DFT-PBE gives a two-dimensional crystal of In4TeSe2S in Cm (2 layers) (remark: doubtful) an E_vac − E_CBM of 4.07 eV.
In the lab, BN (cubic, F-43m) shows an electron affinity of -0.3 eV. hybrid DFT (HSE06) predicts that a two-dimensional crystal of BN (boron nitride) in P-6m2 (2 layers) (remark: doubtful) has an E_vac − E_CBM of 0.97 eV.
PBE+D3(BJ) gives a two-dimensional crystal of Hf4ZrS10 in C2/m (2 layers) an E_vac − E_CBM of 5.25 eV.
DFT-PBEsol gives the (11-20) surface of CdZnO2 in P3m1 (10.1 Å film) an E_vac − E_CBM of 5.11 eV.
PBE+D3(BJ) predicts that a two-dimensional crystal of GaSbSe2Te in R3m (1 layer) (remark: doubtful) has an E_vac − E_CBM of 5.15 eV.
DFT (r2SCAN) predicts that Mg2CdZnO4(11-20) surface in P3m1 (6.6 Å film) has an E_vac − E_CBM of 3.67 eV.
DFT-PBEsol gives Ga2NP(100) surface in Pmn21 (7.0 Å film) an E_vac − E_CBM of 3.71 eV.
DFT-PBEsol predicts that the (010) surface of Hg2SSe in Cm (10.6 Å film) has an E_vac − E_CBM of 4.77 eV.